Computed values

Within DFT-HSE06, a complex of magnesium replacing silicon and magnesium replacing silicon in 4H-SiC (4H polytype, charge +1, spin 5/2, on the hexagonal site of Si and the quasi-cubic site of Si, about Cs symmetry, nucleus: C with 3 Si at 1.86 Å and 1 Mg at 2.13 Å, 3.48 Å from the atom with the most spin, mean of 2 alike) is found to have an isotropic HFCC for ¹³C of 8.25 MHz, a dipolar part of the ¹³C hyperfine interaction, (A∥ − A_iso)/2 of 9.43 MHz, a N↑ − N↓ in the atom's Voronoi cell of 0.500 electrons, a s-orbital spin population in the atom's PAW sphere of 0.015 electrons and a N_p↑ − N_p↓ in the atom's PAW sphere of 0.273 electrons. Within DD-PBE0 on HSE06 geometries, a complex of tin on a lattice site and nitrogen on a lattice site in diamond (C) (charge 0, spin 1/2, about Cs symmetry, nucleus: C with 4 C at 1.53 to 1.55 Å, 2.35 Å from the atom with the most spin) is found to have an isotropic HFCC for ¹³C of 14.3 MHz, a dipolar part of the ¹³C hyperfine interaction, (A∥ − A_iso)/2 of 1.46 MHz and a N↑ − N↓ in the atom's Voronoi cell of 0.013 electrons. Within r2SCAN on HSE06 geometries, a complex of zinc replacing aluminum and carbon replacing oxygen in sapphire (Al₂O₃) (charge +2, spin 1/2, about C1 symmetry, nucleus: C with 2 O at 1.41 to 1.42 Å, 1 Zn at 2.11 Å and 1 Al at 2.18 Å, part of the defect and with the most spin) (remark: in a test radical the isotropic part was over 25% off the all-electron value) is found to have an isotropic HFCC for ¹³C of 165 MHz and a dipolar part of the ¹³C hyperfine interaction, (A∥ − A_iso)/2 of 73.7 MHz. Within DD-PBE0 on HSE06 geometries, a complex of carbon replacing nitrogen and carbon replacing nitrogen in BN (space group F4̄3m) (charge +1, spin 1/2, about C2v symmetry, nucleus: C with 3 B at 1.57 to 1.59 Å, part of the defect and with the most spin, mean of 2 alike) is found to have an isotropic HFCC for ¹³C of 5.22 MHz, a dipolar part of the ¹³C hyperfine interaction, (A∥ − A_iso)/2 of 22.1 MHz and a N↑ − N↓ in the atom's Voronoi cell of 0.159 electrons. Within PBEsol on HSE06 geometries, a complex of carbon replacing nitrogen and carbon replacing nitrogen in wurtzite AlN (space group P6₃mc) (charge +1, spin 1/2, about Cs symmetry, nucleus: C with 1 C at 1.61 Å and 4 Al at 1.87 to 2.30 Å, part of the defect and with the most spin, mean of 2 alike) (remark: this charge is never the stable one) is found to have an isotropic HFCC for ¹³C of 11.1 MHz, a dipolar part of the ¹³C hyperfine interaction, (A∥ − A_iso)/2 of 28.1 MHz and a N↑ − N↓ in the atom's Voronoi cell of 0.299 electrons. Within DFT-HSE06, C on N's site next to Si on N's site in β-Si3N4 (space group P63/m) (charge +1, spin 1/2, on the N site with 3 Si at a mean 1.73 Å and the N site with 3 Si at a mean 1.73 Å, about C1 symmetry, nucleus: C with 4 Si at 1.86 to 1.88 Å, part of the defect, 1.88 Å from the atom with the most spin) (remark: this charge is never the stable one) is found to have an isotropic HFCC for ¹³C of -4.00 MHz, a dipolar part of the ¹³C hyperfine interaction, (A∥ − A_iso)/2 of 0.89 MHz, a N↑ − N↓ in the atom's Voronoi cell of 0.002 electrons, a s-orbital spin population in the atom's PAW sphere of -0.001 electrons and a N_p↑ − N_p↓ in the atom's PAW sphere of -0.001 electrons. A complex of tin replacing indium and carbon replacing oxygen in c-In₂O₃ (charge 0, spin 1/2, on the In site with 6 O at a mean 2.18 Å, about C1 symmetry, nucleus: C with 1 Sn at 2.12 Å and 3 In at 2.15 to 2.40 Å, part of the defect and with the most spin) was studied in DD-PBE0 on HSE06 geometries, where its isotropic HFCC for ¹³C equals 57.2 MHz, its dipolar part of the ¹³C hyperfine interaction, (A∥ − A_iso)/2 equals 58.0 MHz and its N↑ − N↓ in the atom's Voronoi cell equals 0.711 electrons.